Al2CuHf (P4/mmm) / DFT-r2SCAN / r2SCAN resistivity of a square wire of width 8 nm at 300 K 20.9 uOhm cm
Cl3H3MgS (R3m) / DFT-r2SCAN / calculated E_g 4.9 eV
Cu3GaS4 (I-42m) / DFT-r2SCAN / crystallographic density D_x 4.48 g/cc / E_hull (compound itself excluded from the hull) -1 meV per atom / density of states at the Fermi energy 0.76 per eV per atom
BaCuS3Sc (Cmcm) / r²SCAN+rVV10 / crystallographic density D_x 4.50 g/cc / E_hull (compound itself excluded from the hull) -76 meV per atom / cohesive energy per atom 5.22 eV/atom
BiFO5Te2 (P21) / r²SCAN+D4 / formation energy -1.4 eV/atom
cubic barium stannate (Pm-3m) / DFT-HSE06 / total magnetic moment per atom 0.0 Bohr magnetons per atom
calcium imide (CaNH) (R3m) / r²SCAN+rVV10 / formation energy -0.9 eV/atom
As2CdGeK (P-1) / DD-RSH-CAM with spin-orbit coupling / calculated lowest direct band-to-band transition energy minus band gap in DD-RSH-CAM 0.13 eV